Calculated properties

Crystal	Symmetry	System	Theory	Result
Sn2Pd4ZrTm	R-3m, no. 166	-	PBE	G 19.8 GPa; modulus of elasticity 56 GPa
FeV(BO3)2	R-3	transition: Curie	PBE force theorem, Monte Carlo	TC from force-theorem Jij 295 K
Fe2LaGe2	I4/mmm, no. 139	-	PBE	magnetic moment per atom 0.00 μB per atom
Mn2SrO4	Ama2, no. 40	double counting: following, kelvin: 600	PBEsol+DMFT at 600 K, paramagnetic	DMFT gap in the paramagnetic phase 1.8 eV; largest long-lived local moment along one axis in paramagnetic DMFT 3.9 Bohr magnetons; largest equal-time local moment along one axis in DMFT 3.99 Bohr magnetons
ReNa4O4N	I4, no. 79	-	HSE06	calculated Eg 4.05 eV
GaHgCl4	C2/m, no. 12	-	rev-vdW-DF2	magnetic moment per atom 0.00 μB per atom
CoRbO2	Pnma, no. 62	-	r2SCAN+U	net magnetization 0.00 T; energy of the lowest non-ferromagnetic order relative to the ferromagnetic state -339 meV per magnetic atom
AgPbF6	P-1	-	r2SCAN	average potential for lithium uptake down to 1.5 V 3.97 V; Li storage capacity down to 1.5 V 375 mAh/g; volume change on Li uptake down to 1.5 V 17 %
tetradymite-type Sb2Te2Se	-	-	r2SCAN+rVV10	ΔHf -0.20 eV per atom
YAu4In	F-43m	-	PBE	bulk modulus B 106 GPa
CoNiTl2Cl6	P4/mmm, no. 123	-	r2SCAN+U+rVV10	ρ 5.43 g/cc; formation energy ΔEcp relative to the most competing phases 29 meV/atom
Al5Pt6Y3	Immm, no. 71	-	r2SCAN	magnetic moment per atom 0.00 μB per atom